Computed values

compound  system  method  remark  energy of segregation from the most favourable site in bulk NiSi (negative if exothermic) [eV]
interstitial O at the asymmetric 104° grain boundary (2 -3 5)/(-1 0 -1) in MnP-type NiSi  site ranked 141 of 156 from the most stable by a learned potential, 0.79 solute atoms per nm²  DFT (r2SCAN)  not checked against measurements; may depend on the cell's size  -0.10